Crystal, Space group, Theory, Result
NbMnCoIr, "Pmmm, No. 47", r2SCAN meta-GGA, nearest-neighbour bond length d(Mn–Co) 2.65 angstrom; nearest-neighbour bond length d(Nb–Ir) 2.65 angstrom
BaSr2Al9, "R-3m, No. 166", r2SCAN meta-GGA, Al–Al nearest-neighbor distance 2.75 angstrom; nearest-neighbour bond length d(Sr–Al) 3.37 angstrom; nearest-neighbour bond length d(Ba–Al) 3.40 angstrom
CuMn(PO4)2, "P1, No. 1", r2SCAN+U, nearest-neighbour bond length d(P–O) 1.50 angstrom; nearest-neighbour bond length d(Mn–O) 1.83 angstrom; nearest-neighbour bond length d(Cu–O) 1.91 angstrom
PrPtGa, "Pnma, No. 62", r2SCAN meta-GGA, nearest-neighbour bond length d(Pt–Ga) 2.64 angstrom; nearest-neighbour bond length d(Pr–Pt) 3.00 angstrom
Zr2NiN, "Cmcm, No. 63", r2SCAN meta-GGA, nearest-neighbour bond length d(Zr–N) 2.21 angstrom; Ni–Ni nearest-neighbor distance 2.40 angstrom
AuS2Br2, "P-1, No. 2", r2SCAN+rVV10, S–S nearest-neighbor distance 1.97 angstrom; nearest-neighbour bond length d(Au–S) 2.36 angstrom; nearest-neighbour bond length d(Au–Br) 2.44 angstrom
FrNi2Te3, P-3m1, r2SCAN+rVV10, nearest-neighbour bond length d(Ni–Te) 2.50 angstrom; nearest-neighbour bond length d(Fr–Ni) 3.56 angstrom
Hf3Zr2In3, "Pmmm, No. 47", r2SCAN meta-GGA, nearest-neighbour bond length d(Hf–In) 3.10 angstrom; nearest-neighbour bond length d(Hf–Zr) 3.10 angstrom; In–In nearest-neighbor distance 3.10 angstrom